orthorhombic Nb-W-Pd compound NbWPd2 in Pmmm / GGA-PBEsol / formation energy from the elements: -0.14 eV/atom
monoclinic Mg-Cu-Zn compound MgCuZn in Pm / GGA-PBEsol / lowest optical phonon frequency at Γ (imaginary shown as negative): 37.33 cm⁻¹